Simulation summary

Crystal, System, Theory, Remark, Activation energy of the vacancy hop relative to Ru's own (barrier difference less binding) [eV]
substitutional vanadium on an ruthenium site in a-Ru70Ta30, unweighted average over sites, PBEsol on r2SCAN geometries, the same calculation in r2SCAN missed its lab check; a learned potential made the glass; sites were chosen for an easy hop of the host's atom, -0.25
Hf on Ru's site in amorphous Ru80P20, mean over sites, PBEsol on r2SCAN geometries, the same calculation in r2SCAN missed its lab check; a learned potential made the glass; other atoms move most in some hops; some hops end in hardly any well; sites were chosen for an easy hop of the host's atom, -0.98